First-principles data

Crystal  Space group  Case  Functional  Remark  Net spin moment of the cell [μB]  Largest spin moment on one atom [μB]
indium gallium sulfide (InGaS3)  R32  Ge_Ga, dopant: Ge, 25%  DFT (PBE)  doubtful: the moment doesn't fit the electron count, so bands are partly filled on this k-mesh  0.875  0.124